First-principles data

Within r2SCAN+rVV10, C6H18Cl2N6Pt (P21/c) is found to have an average Pt Bader charge of 0.67 e, an average C Bader charge of 0.81 e, an average N Bader charge of -1.27 e, an average H Bader charge of 0.18 e and an average Cl Bader charge of -0.55 e.

monoclinic Au8Zn3 (C2/m) was studied in r2SCAN, where its number of 5d electrons per gold atom in filled states equals 9.8, its band center ε_5d − E_F of occupied Au states equals -4.67 eV, its number of 3d electrons per zinc atom in filled states equals 10 and its band center ε_3d − E_F of occupied Zn states equals -7.74 eV.

Within r2SCAN, monoclinic Zr4ON (C2/c) is found to have an average volume per atom of 16 A^3/atom.

Within r2SCAN, orthorhombic Zr2Ni3 (Cmce) is found to have a volume-normalised absorption cross-section of a small spherical particle in water over 400–700 nm of 14 μm²/μm³ and a volume-normalised absorption cross-section of a small spherical particle in water over 700–1350 nm of 3.6 μm²/μm³.

tetragonal AuSn3P2 (I4/mmm) was studied in r2SCAN, where its unscreened Drude plasma energy equals 7.04 eV, its lowest bare plasma energy over all polarisations equals 5.91 eV, its lowest plasmon energy ħω_pl equals 15.73 eV, its quasi-static Q_LSPR (−ε_1/ε_2) at 633 nm equals 0.65, its solar absorptance α_s (opaque) equals 26 % and its luminous transmittance T_lum for a 10 nm thin film equals 13 %.

Within r2SCAN, CaSnWO6 (P-31c) is found to have an average volume per atom of 13 A^3/atom.

tetragonal La2Cu4AlSn3 (P-4m2) was studied in r2SCAN, where its number of 5d electrons per lanthanum atom in filled states equals 2.3, its band center ε_5d − E_F of occupied La states equals -2.20 eV, its number of 4f electrons per lanthanum atom in filled states equals 0.2, its band center ε_4f − E_F of occupied La states equals -1.66 eV, its number of 3d electrons per copper atom in filled states equals 9.7 and its band center ε_3d − E_F of occupied Cu states equals -3.32 eV.

monoclinic La6As3SeS2 (C2/m) was studied in r2SCAN+rVV10, where its lightness in the CIE L*a*b* color space equals 56, its a* (CIELAB colour) equals -10, its color parameter b* equals -6 and its CIELAB chroma C* equals 11.

Within r2SCAN, orthorhombic Pd7Pt2In3 (Fmmm) is found to have a total DOS at the Fermi energy calculated with SOC of 0.46 per eV per atom.

CaSc2Ga6 (Immm) was studied in r2SCAN, where its interband imaginary permittivity ε″ at 3 eV equals 19 and its interband imaginary permittivity ε″ at 5 eV equals 8.3.

Within r2SCAN, TiV4Cr (P4/mmm) is found to have an interband imaginary permittivity ε″ at 0.5 eV of 64, an interband imaginary permittivity ε″ at 0.75 eV of 44, an interband imaginary permittivity ε″ at 1 eV of 43, an interband imaginary permittivity ε″ at 1.25 eV of 35, an interband imaginary permittivity ε″ at 1.5 eV of 28 and an interband imaginary permittivity ε″ at 2 eV of 22.

triclinic C14H14BrNO3 (P-1) was studied in r2SCAN+rVV10, where its average Bader volume of C equals 8.8 Å³, its average Bader volume of H equals 6.3 Å³, its average Bader volume of O equals 16.4 Å³, its average Bader volume of N equals 13.2 Å³ and its average Bader volume of Br equals 37.8 Å³.

Within r2SCAN, Sr2PtCu2 (Immm) is found to have a volume-normalised absorption cross-section of a small spherical particle in water over 400–700 nm of 22 μm²/μm³ and a volume-normalised absorption cross-section of a small spherical particle in water over 700–1350 nm of 9.1 μm²/μm³.

tetragonal Ru2ZrGa (P4/mmm) was studied in r2SCAN, where its number of 4p electrons per gallium atom in filled states equals 2.2 and its band center ε_4p − E_F of occupied Ga states equals -3.14 eV.

Within r2SCAN, alpha-RhBi2 is found to have a reflectance at 450 nm of 60 %, a reflectance at 550 nm of 57 %, a reflectance at 633 nm of 56 % and a reflectance at 650 nm of 55 %.

Within r2SCAN, orthorhombic Ba2Pt3Zn5 (Ibam) is found to have a reflectance at 450 nm of 52 %, a reflectance at 550 nm of 59 %, a reflectance at 633 nm of 61 % and a reflectance at 650 nm of 61 %.

C9H15N5O3 (P-1) was studied in r2SCAN+rVV10, where its average Bader volume of C equals 7.2 Å³, its average Bader volume of H equals 5.0 Å³, its average Bader volume of O equals 16.5 Å³ and its average Bader volume of N equals 12.7 Å³.

Within r2SCAN, tetragonal MnFe3Rh4 (P4/mmm) is found to have a ρλ along the worst axis of 17.3 ×10⁻¹⁶ Ω m² and a current spin polarization of 72 %.

Within r2SCAN, orthorhombic Zr8VSn2 (Immm) is found to have a V local moment of -1.50 μB.

Within r2SCAN, RhGeO4 (Cmmm) is found to have a ρλ along the worst axis of 149 ×10⁻¹⁶ Ω m².

Within r2SCAN+rVV10 shifted to the HSE06 gap, rhombohedral NaCeSeS (R3m) is found to have a refractive index extrapolated to infinite wavelength of 2.13, a high-frequency dielectric constant ε_∞ of 4.54, a 589 nm refractive index of 2.21, a long-wavelength refractive-index anisotropy of 0.115, a 589 nm birefringence of 0.139 and an Abbe no. of 18.

Within r2SCAN, cubic CaCu4In (F-43m) is found to have a formation enthalpy of -0.2 eV/atom.

Within r2SCAN, orthorhombic ThNbN3 (Cmcm) is found to have an electron effective mass m* of 0.72 m0.

Within r2SCAN, hexagonal KCo2In9 (P6/mmm) is found to have a number of 3p electrons per potassium atom in filled states of 6.0, a band center ε_3p − E_F of occupied K states of -15.29 eV, a number of 3d electrons per cobalt atom in filled states of 8.0, a band center ε_3d − E_F of occupied Co states of -1.50 eV, a number of 5s electrons per indium atom in filled states of 1.1 and a band center ε_5s − E_F of occupied In states of -5.43 eV.